orthorhombic Ba3Sn2O7 [Cmmm], -2.4% (100) biaxial strain, out-of-plane dimension fixed by HSE06 => average distance from each atom to its closest neighbor 2.228 angstrom, shortest Ba–neighbor distance in the first coordination shell 2.790 angstrom, distance from Ba to its farthest first-shell neighbor 2.926 angstrom